formula & symmetry & system & method & remark & result & experiment \\
\hline
PdSeO3 & - & sheet & WC & - & hole mass (harmonic mean over directions) 2.268 m_e & - \\
β-germanium nitride & - & +1% uniaxial strain along [0001] & PBE & doubtful & hole mass (harmonic mean over directions) 1.782 m_e & - \\
zirconium germanate & P-4m2, no. 115 & - & LDA & doubtful & hole mass (harmonic mean over directions) 1.599 m_e & - \\
Cd4HfSnO8 & P2/m, no. 10 & -1% biaxial strain in the (010) plane & PBE & doubtful & hole mass (harmonic mean over directions) 1.601 m_e & - \\
Sn2OF2 & C2/m & -0.5% biaxial strain in the (001) plane & r²SCAN+rVV10 & doubtful: the k-points may have missed a band edge, or a crossing of bands & hole mass (harmonic mean over directions) 0.817 m_e & - \\
ordered GaAs0.75P0.25 & Cm, no. 8 & - & LDA & - & hole mass (harmonic mean over directions) 0.121 m_e & - \\
SnSi5C6 & P3m1, no. 156 & - & PBE & - & hole mass (harmonic mean over directions) 0.612 m_e & - \\
HfPtS4 & P2/m, no. 10 & -0.8% biaxial strain in the (001) plane & LDA (VWN) & doubtful & hole mass (harmonic mean over directions) 0.564 m_e & - \\
InGa2Al3N6 & Cm & - & PBEsol & - & hole mass (harmonic mean over directions) 0.700 m_e & - \\
RbCa2AsSe & I-4m2, no. 119 & - & r²SCAN & - & hole mass (harmonic mean over directions) 1.368 m_e & - \\
ordered W0.5Mo0.5O3 & Pmm2, no. 25 & - & PBE & doubtful: the gap is so narrow that the bands may be inverted & hole mass (harmonic mean over directions) 1.712 m_e & - \\
orthorhombic silicon diselenide & - & +1% biaxial strain in the (100) plane & r²SCAN+rVV10 & - & hole mass (harmonic mean over directions) 1.281 m_e & - \\
Be2Zn3S4Se & R3m, no. 160 & +0.8% uniaxial strain along [11-20] & r²SCAN & - & hole mass (harmonic mean over directions) 0.513 m_e & - \\
TaNbO5 & Cmmm, no. 65 & - & PBEsol & doubtful & hole mass (harmonic mean over directions) 1.447 m_e & - \\
HfSiC2 & P63mc & - & PBE & doubtful & hole mass (harmonic mean over directions) 1.272 m_e & - \\
GeSi2N4 & P21/m, no. 11 & +1% biaxial strain in the (010) plane, other dimensions held & PBEsol & - & hole mass (harmonic mean over directions) 1.198 m_e & - \\
GaInO3 & R3m, no. 160 & - & RPBE & doubtful: it relaxed to a cell whose proportions differ from the given one's by over 8% & hole mass (harmonic mean over directions) 3.123 m_e & - \\
Mg2SnSiN4 & I-4, no. 82 & +3% biaxial strain in the (100) plane, other dimensions held & PBEsol & doubtful & hole mass (harmonic mean over directions) 1.091 m_e & - \\
ordered Ga0.75Al0.25N & Cm, no. 8 & +3% biaxial strain in the (100) plane & PBE & - & hole mass (harmonic mean over directions) 0.430 m_e; energy relative to the unstrained cell 24.50 meV/atom; mean in-plane stress, positive in tension 10.92 GPa & - \\
Mg3PSb & P3m1, no. 156 & - & PBEsol & doubtful & hole mass (harmonic mean over directions) 0.249 m_e & - \\
ordered Sn0.5Ge0.5O2 & P21/c, no. 14 & - & PBE & - & hole mass (harmonic mean over directions) 1.516 m_e & - \\
Bi2FeAlO6 & R3, no. 146 & +1% biaxial strain in the (0001) plane & PBEsol & not the ground state; doubtful: two programs disagree under PBEsol & hole mass (harmonic mean over directions) 4.111 m_e & - \\
ordered Ge0.5Si0.5O2 & Cmmm, no. 65 & -1.6% uniaxial strain along [100] & PBE+D3 & - & hole mass (harmonic mean over directions) 1.340 m_e; energy relative to the unstrained cell 3.395 meV/atom; uniaxial stress, positive in tension -7.822 GPa & - \\
Li4TeO5 & P-1, no. 2 & - & PBE & - & hole mass (harmonic mean over directions) 2.480 m_e & - \\
GeHf5N8 & Pm & - & r²SCAN & doubtful & hole mass (harmonic mean over directions) 1.681 m_e & - \\
Sc2BiAlO6 & P-6m2, no. 187 & - & LDA & - & hole mass (harmonic mean over directions) 0.737 m_e & - \\
AgScF4 & R-3m, no. 166 & on the lattice of NaScF4 & rev-vdW-DF2 & - & hole mass (harmonic mean over directions) 2.948 m_e & - \\
anatase-type tin dioxide & - & +2.4% biaxial strain in the (001) plane, other dimensions held & PBE+D3 & doubtful & hole mass (harmonic mean over directions) 2.997 m_e & - \\
GeZr3O8 & C222, no. 21 & - & r²SCAN & doubtful & hole mass (harmonic mean over directions) 4.165 m_e & - \\
10H-zinc sulfide & - & at 1.5 GPa & PBE & - & hole mass (harmonic mean over directions) 0.402 m_e & ZnS (phase not stated) at ambient pressure: hole mass = 0.57 m_e (weighted average) \\
tetragonal barium titanate & - & -0.5% uniaxial strain along [100] & GLLB-SC & doubtful & hole mass (harmonic mean over directions) 1.344 m_e & - \\
InAlO3 & R3c, no. 161 & +1.5% uniaxial strain along [1-100], other dimensions held & LDA & doubtful & hole mass (harmonic mean over directions) 3.102 m_e & - \\